HfZrAu4 (space group P4/mmm) by r²SCAN → colour CIELAB (L*) 76, colour CIELAB (a*) -4, colour CIELAB (b*) 0.00, colour CIELAB (C*) 4
Ag2Ga5 (space group R-3m, No. 166) by r²SCAN → colour CIELAB (L*) 94, colour CIELAB (a*) -1, colour CIELAB (b*) 1, colour CIELAB (C*) 1
inverse weberite MnFeF5·2H2O by r²SCAN+U → electron density of states mass 7.6 m_e, effective density of conduction states at 300 K 5.2e+20 per cm³, distance to the next conduction band of its spin 0.00 eV, distance to the conduction bottom of the other spin 2.96 eV, hole mass 8.0 m_e, hole density of states mass 3.8 m_e
Sn2Sr (space group P-3m1, No. 164) by r²SCAN → colour CIELAB (L*) 77, colour CIELAB (a*) -1, colour CIELAB (b*) 0.00, colour CIELAB (C*) 1
GaIn2Sc8 (space group Immm, No. 71) by r²SCAN → volume 23.1 Å³/atom
MgIn14Sn (space group Amm2) by r²SCAN → nearest neighbours (In–Sn) 3.23 Å, nearest neighbours (In–In) 3.25 Å, nearest neighbours (Mg–Sn) 3.28 Å
MgRh4Ti3 (space group R-3m, No. 166) by r²SCAN → mean Bader basin volume (Mg) 5.1 Å³, mean Bader basin volume (Ti) 9.4 Å³, mean Bader basin volume (Rh) 21.1 Å³
RbV4Cl11 (space group Pmma) by r²SCAN+U+rVV10 → magnetisation 0.31 T, spin polarisation at Fermi level 100 %